gas-phase reaction GeCpMe3 → GeCpMe2 + Me by PBE0-D3(BJ) → ΔH_diss(298 K) of the bond 322.9 kJ mol⁻¹, ΔS_rxn at 298 K and 1 bar 167 J/(mol K)
pristine Pt(111), MoO2Cl2 adsorbed on a full inhibitor layer of aniline (bound by aniline → aniline*; 1.8 per nm²), less one molecule per cell,, 1.67 nm² of surface per supercell by rev-vdW-DF2//r²SCAN+rVV10 (remark: not checked against measurements) → E_ads of the molecule (negative = bound) -1.63 eV
bare W(110) versus amorphous Si3N4 with surface densities of 4.3 nm⁻² NH2 and 4.3 nm⁻² NH, initial uptake of MoCl5 after the inhibitor 2,2,6,6-tetramethyl-3,5-heptanedione (enol) (100 Pa; a full layer wherever it stays), under 10 Pa of precursor by transition-state theory on r²SCAN+rVV10 (no better than guessing on published processes) (remark: this method missed its lab check on sticking probabilities; first steps on ideal surfaces, not a film's selectivity; one patch of a glass that a learned potential made; the slab has a lower form; this approach missed its lab check on selectivity; uptake on Si3N4 may be too high; uptake on W(110) may be too high) → log10(R_W(110)/R_Si3N4) for uptake at 250 °C 0.0, log10(R_W(110)/R_Si3N4) for uptake at 400 °C 0.1, log10(R_W(110)/R_Si3N4) for uptake at 550 °C 0.5
gaseous CuCp(CNMe)⁻, doublet, anion of: (cyclopentadienyl)(methyl isocyanide)copper by ωB97X-D3(BJ) (remark: the ion is at best metastable) → Hirshfeld partial charge on copper 0.29 e, Hirshfeld charge on the Cp ligand -0.70 e, Hirshfeld charge on the methyl isocyanide ligand -0.59 e, Hirshfeld spin population on the Cu atom 0.14, Hirshfeld spin density on the cyclopentadienyl ligand 0.03, Hirshfeld spin population on the methyl isocyanide ligand 0.83
free-standing (101) slab of polar orthorhombic (Pca21) HfO2 with 8 cation layers, polar c axis, 3 O replaced with F (2 F per O) on each face of a 36 Å² surface cell by r²SCAN+rVV10 (remark: not checked against measurements; it may have no barrier to the lower form; only metastable) → bond length averaged over cation layer 1 counting inward from the face toward which the polarization points 2.038 Å, bond length averaged over cation layer 2 counting inward from the face toward which the polarization points 2.137 Å, bond length averaged over cation layer 3 counting inward from the face toward which the polarization points 2.120 Å, bond length averaged over cation layer 4 counting inward from the face toward which the polarization points 2.115 Å, bond length averaged over cation layer 5 counting inward from the face toward which the polarization points 2.111 Å, bond length averaged over cation layer 6 counting inward from the face toward which the polarization points 2.133 Å
(121) TB in MnP-type NiSi by RPBE (remark: not checked against measurements) → separation work 2.40 J m-2
reaction cyclo[CH(SiI3)CHCHCHCH]* → cyclo[CH(SiI2)CHCHCHCH]* + I* on Si-terminated NbSi2(10-12) by harmonic transition-state theory on RPBE//rev-vdW-DF2 (remark: the surface itself rearranges; the barrier may be too low, as DFT didn't follow the whole path; the reactant is unbound in this method, so this means little) → base-10 logarithm of the forward reaction rate constant in s⁻¹ at 200 °C 6.5, base-10 logarithm of the forward reaction rate constant in s⁻¹ at 300 °C 7.7, base-10 logarithm of the forward reaction rate constant in s⁻¹ at 400 °C 8.5
amorphous Si3N4 with 4.3 NH2 and 4.3 NH per nm², B atom (bonded to 3 F, and to N of the surface) of intact adsorbed BF3, coverage 0.86 per nm² by r²SCAN+rVV10 (remark: one small patch, and a learned potential made the glass; the surface is metastable, as it has a lower form) → length of the shortest boron–fluorine bond 1.38 Å, longest B-F bond distance 1.39 Å, B(adsorbate)-N(surface) bond distance 1.63 Å, vertical distance above the highest heavy atom of the adsorbate-free surface 0.0 Å
CHNH(a) → CNH(a) + H(a) on the Mo(111) facet by rev-vdW-DF2 (remark: this method missed its lab check) → reaction barrier measured from the adsorbed reactant 0.32 eV
HfRhGe (P-62m), r2SCAN-optimized geometry by r²SCAN + spin-orbit coupling + Boltzmann transport with a constant mean free path (remark: the same calculation in r2SCAN missed its lab check) → 295 K ordinary Hall coeff. (low field, B along a, − for electrons, + for holes) 2.20 ×10⁻¹⁰ m³/C, low-field ordinary Hall coeff. (295 K, B ∥ c, n-type negative) 7.05 ×10⁻¹⁰ m³/C, orientationally averaged weak-field ordinary Hall coefficient at 295 K 3.82 ×10⁻¹⁰ m³/C
B3 aluminum monophosphide, nitrogen at an interstitial site (N_i), optimal growth conditions for doping, N at -1.76 eV on a chemical-potential scale where the pure element is 0 by r²SCAN with HSE06 band edges (remark: a lower state may be missing; the defect may not keep this charge in a larger cell; an unsure finite-size correction; not checked against measurements) → ΔE_f(q = +3) with the Fermi energy at the VBM 3.18 eV
a-Al2O3 on a-InGaZn4O7, Al atom (bonded to 4 O at 1.70 to 1.80 Å; 1.8 Å from the defect's centre; 3.3 Å into the amorphous Al2O3 from the interface) at an O vacancy (charge +2; 5.1 Å into the amorphous Al2O3 from the interface) in a stack by r²SCAN ΔSCF on HSE06 geometries (remark: atoms' shifts narrowly missed their lab check; one small model of the interface; includes a wider rearrangement of the stack; the frozen core made Al's shifts 12% off in test molecules) → Al 2p binding energy shift with respect to the same atom without the defect 1.09 eV
the transition state of the gas-phase reaction Al(CH3CH(CH3)O)(CH3)2 + cyclo[OSiH2OSiH2OSiH2OSiH2] → Al(OSiH2OSiH2OSiH2OSiH2OCH(CH3)2)(CH3)2, singlet path, step 2 of 2; second reactant: a molecular model of a siloxane ring of four Si; surface modeled: silica by ωB97X-D3(BJ) → Si-O bond distance (bond that forms during the reaction) 1.83 Å, silicon-oxygen bond order from Mayer analysis for the bond that the reaction forms 0.71
reduced-density amorphous InGaZnO4 (ρ = 5.24 g cm⁻³), O atom (neighbours Ga at 1.86 Å (which has 4 O), Ga at 1.91 Å (4 O), In at 2.30 Å (5 O); 3.17 Å from the defect) at an O vacancy (charge +1; the missing O was bonded to 1 In and 2 Zn; nearest metals Zn at 2.1 Å, Zn at 2.2 Å, In at 2.2 Å, Zn at 3.5 Å and In at 5.0 Å) by DFT (r2SCAN) (remark: not checked against measurements; a learned potential made the glass; this form is never the stable one in HSE06) → ¹⁷O isotropic hyperfine coupling constant -51.3 MHz, principal value of A(¹⁷O) with the smallest magnitude -44.8 MHz, oxygen-17 principal hyperfine parameter A of intermediate magnitude -45.0 MHz, ¹⁷O hyperfine principal value (largest in magnitude) -64.0 MHz
single Pt adatom on a freestanding 1T-SnS2 monolayer by rev-vdW-DF2 (remark: not checked against measurements) → neutral-state formation energy with face-centred cubic platinum as the reference phase 0.80 eV
amorphous In-Zn-O with In:Zn = 1:3, In atom (bonded to 6 O; 2.72 Å from the defect) at interstitial H (charge -1; as a hydroxyl; nearest metals Zn at 2.6 Å, In at 2.7 Å, In at 2.8 Å, Zn at 2.9 Å and Zn at 2.9 Å) by LAK on r²SCAN geometries (remark: such values missed their lab check, which had only other elements; a learned potential made the glass; it may ionize in a larger cell; metals trap two of the electrons, and in HSE06 such forms are almost never as stable as charge +1) → ¹¹⁵In C_Q 304 MHz
germanium (Ge), oxygen at a substitutional site (O_Ge), N↑ − N↓ equivalent to 1 μB at q = -1 and 0 μB at q = -2 by HISS (remark: it has rearranged away from the named sites; such values missed their lab check) → vertical luminescence energy for conduction-band electron capture, initial defect charge -1 0.14 eV, vertical optical ionization energy, electron to the conduction band, initial charge state -2 0.43 eV, vertical photoluminescence energy for hole capture at charge -2 0.63 eV, vertical photoionization energy for hole emission from charge state -1 0.92 eV
model Ru native oxide: disordered RuO2 overlayer on Ru(0001), 3.8 OH per nm², reaction O-H* + SiMe3(NMe2) → O-SiMe3* + HNMe2 (SiMe3(NMe2) = (dimethylamino)trimethylsilane), 1.57 nm² of surface per supercell by rev-vdW-DF2//r²SCAN+rVV10 (remark: not checked against measurements; its electronic state is in doubt; one patch of a glass that a learned potential made; other bonds change too) → energy of the adsorbed products relative to the separated reactants -2.14 eV, ΔE_rxn (separated reactants → separated products) -0.78 eV, energy cost of desorbing the volatile by-product 1.36 eV
amorphous In-Ga oxide (In:Ga = 1:1), In atom (bonded to 6 O at 2.07 to 2.22 Å), defect-free, quenched sample 3 by DFT (r2SCAN) (remark: such values missed their lab check, which had only other elements; a learned potential made the glass) → ¹¹⁵In C_Q 161 MHz, EFG asymmetry parameter η 0.68
SiO2(101) (α-cristobalite, single SiOH: 4.9 nm⁻²), Cl atom (in Cl2Hf; bonded to Hf; one of 2 alike) of the adsorbed product of the step O-H* + O-HfCl3* → (O)2HfCl2* + HCl (earlier: HfCl4 binds at O-H and loses Cl as HCl), coverage = 0.61/nm2 by r²SCAN ΔSCF on r²SCAN+rVV10 geometries (remark: not checked against measurements; the product may have lower forms) → Cl 2p3/2 binding energy shift relative to Cl bonded to Hf in gas-phase HfCl4 -0.98 eV, initial-state contribution to the Cl 2p3/2 core-level shift relative to Cl bonded to Hf in gas-phase HfCl4 -0.44 eV, Cl 2p3/2 core-level shift minus its initial-state part, relative to Cl bonded to Hf in gas-phase HfCl4 -0.54 eV
RuAl (Pm-3m), free-standing 0.63 nm thick (110) film, 3 atomic layers, with 7.9 N atoms/nm² adsorbed in an ordered layer on the top face, 300 K, current along [001] by RPBE on rescaled r²SCAN geometries (remark: not checked against measurements) → ballistic electrical conductance per unit transverse length 6.35 G₀/nm, ballistic conductance per unit cross-sectional area 0.768 ×10¹⁵ S/m², conductance per unit cross section relative to bulk in the ballistic limit 0.619, conductivity ratio σ/σ_bulk assuming equal, constant relaxation times 0.362, ballistic conductance relative to the clean film along the same crystal direction 0.761
Zr-substituted perovskite SrTiO3 (1 Zr on Ti sites per 4 formula units), coherent epitaxial (001) film on SrMoO3, P1 symmetry, pseudocubic a ≤ b, single-domain state at 0 K and constant strain by DFT-LDA (remark: the same calculation in r2SCAN+rVV10 missed its lab check; for one orientation of the dopants; seems to include a switch that may be irreversible; the cell is polar, so this may be a frozen ferroelectric's response; omits the quantum motion that keeps real SrTiO3 non-polar) → cross-plane relative permittivity ε_r from the D–E chord between ±1 MV/cm 200, electric-field-induced polarisation at 1 MV/cm along the stiffer of the two film-normal directions 4.49 μC cm⁻², stored energy density U (E = 1 MV/cm, out of plane, stiffer polarity) 2.17 J/cm³
tantalum(III) nitride (TaN) (P-6m2), carbon at an interstitial site (C_i), another low-energy site, C takes the site of one N and kicks it out, C with 6 Ta neighbors and 0.03 Å from the nearest ideal N site, host N off-lattice by RPBE on rescaled r²SCAN geometries (remark: not checked against measurements) → relative energy (above r2SCAN's most stable site, which has C next to 1 N, host N displaced off the lattice sites; without zero-point energy) -0.03 eV
MoSi2 (I4/mmm), free-standing 0.78 nm thick (001) film, 6 atomic layers, both faces Si-terminated and cut 1.29 Å above the next Mo layer by RPBE on rescaled r²SCAN geometries (remark: this method missed its lab check on elements' work functions) → electron work function 4.40 eV
gaseous n-C3F7I, name: heptafluoro-1-iodopropane by ωB97M-V without VV10//ωB97X-D3(BJ) → μ 1.04 D
one tungsten atom on a suspended hexagonal BN single layer with a four-atom nanopore centred on a missing B site, its three neighbours also missing, as adsorbed, periodic sheet model with 68 atoms by HSE06+rVV10 on r²SCAN+rVV10 geometries → E_HOMO vs. vacuum level on the side with the atom -4.47 eV, LUMO energy referenced to vacuum at the atom-bearing face -2.66 eV
carborundum (SiC) (P6_3mc), stacking fault denoted (3,2) in Zhdanov's notation, lying in the (0001) plane, 4H stacking, Zhdanov indices ordered towards the Si-face side by HSE06 on r²SCAN geometries → change in electron potential energy across the fault in the direction of the cation face -0.064 eV
Ir(111) slab with a p(2×2) array of O adatoms in threefold fcc positions (¼ monolayer), reacted AlHMe2 (split into CH3Al (on Ir and O), H (on Ir) and CH3 (on O)), coverage = 0.98/nm2 by r²SCAN on r²SCAN+rVV10 geometries (remark: other products may be lower) → WF after adsorption 5.02 eV
bare Si(100), with buckled dimers (p(2×2)), one impact of a neutral 5 eV Cl atom, incident along the normal, aimed at a point 0.1 Å from the highest Si atom, on a line that passes 0.10 Å from Si at the top and 1.82 Å from Si 1.4 Å below the top, slab at 0 K by r²SCAN molecular dynamics (remark: not checked against measurements; one trajectory, not a mean) → relaxed depth of the Cl that stays (below the host's highest atom, negative above it) -1.7 Å, number of the slab's bonds left broken (between the atoms that remain, after relaxing) 0.00
surface reaction Al(CH3CH(CH3)O)(C2H5)(ads) → Al(C2H5)(ads) + CH3CH(CH3)O(ads) on the Al termination of Al3Ti(110) by RPBE//rev-vdW-DF2 (remark: the saddle has no imaginary mode on a rigid slab) → reaction barrier measured from the adsorbed reactant 0.57 eV
rock-salt TiN (Fm-3m), C migration by the interstitial mechanism, path: the lowest for long-range travel by DFT (r2SCAN) (remark: not checked against measurements) → lowest eigenvalue of the saddle-point elastic dipole tensor relative to the orientation-averaged ground state (positive for lattice expansion) -14.7 eV, intermediate principal value of the saddle-point elastic dipole tensor relative to the orientation-averaged ground state (positive = expansive) -3.5 eV, highest principal value of the activation elastic dipole tensor (saddle point minus orientation-averaged ground state, positive for expansion) 8.8 eV
gaseous TiCl3(NCO), name: trichloro(isocyanato)titanium by ωB97M-V//ωB97X-D3(BJ) → Ti 3d weight in the excess-electron MO of the relaxed anion 72 %, Cl 3p weight in the excess-electron MO of the relaxed anion 14 %, fraction of the relaxed anion's excess-electron orbital outside the occupied free-atom shells 8 %, root-mean-square radius of the excess electron's orbital at the optimized anion geometry 1.4 Å